Simulation summary

| compound | case | theory | remark | result |
|---|---|---|---|---|
| bare TiN (100) substrate | O atom (bonded to C and Si) of intact adsorbed Si(OEt)4, coverage 0.86 per nm² | PBEsol ΔSCF on r2SCAN+rVV10 geometries | its lab check passed, but had no case like this; the hole is probably overscreened in this small cell | O 1s binding energy (referenced to the Fermi level, calibrated to one measured line) 533.07 eV |
| bare In0.5Ga0.5As (110) substrate | O atom (bonded to Ru, and to 2 In of the surface) of intact adsorbed RuO4, coverage 0.69 per nm² | PBEsol ΔSCF on r2SCAN+rVV10 geometries | its lab check passed, but had no case like this; the alloy is an ordered stand-in; a bond of the surface opens; less sure, as electrons probably drifted into a level that the hole pulls down | EB(O 1s) (adsorbate-free surface E_vac = 0, calibrated to one experimental line) 534.89 eV |
| bare β-Ga2O3(010) | surface O atom (bonded to 2 Ga, and to Si of the adsorbate; 0.1 Å above the adsorbate-free surface's top heavy atom; O-Ga 1.87 to 2.11 Å, O-adsorbate Si 1.64 Å) beside reacted SiH(NMe2)3 (split into C4H12N2Si (on Ga and O), H (on Ga) and C2H6N (on Ga)), coverage 0.73 per nm² | HSE06 ΔSCF on r2SCAN+rVV10 geometries | its lab check passed, but had no case like this; the surface is metastable, as it has a lower form; other products may be lower | EB(O 1s) (adsorbate-free surface E_vac = 0, calibrated to one experimental line) 537.73 eV; ΔBE(O 1s) vs. the substrate peak 1.44 eV |
| amorphous InGaZnO4 with 6.9 OH groups/nm² | O atom (in C6H15O3Ti; bonded to C and Ti, and to Ga of the surface) of the adsorbed product of the step O-Ti(OiPr)3* + H2O → O-Ti(OH)(OiPr)2* + iPrOH (earlier: Ti(OiPr)4 binds at O-H and loses OiPr as iPrOH), coverage 0.86 per nm² | PBEsol ΔSCF on r2SCAN+rVV10 geometries | its lab check passed, but had no case like this; one small patch, and a learned potential made the glass; the surface is metastable, as it has a lower form; the product may have lower forms | EB(O 1s) (adsorbate-free surface E_vac = 0, calibrated to one experimental line) 536.56 eV; ΔBE(O 1s) vs. the substrate peak 1.91 eV |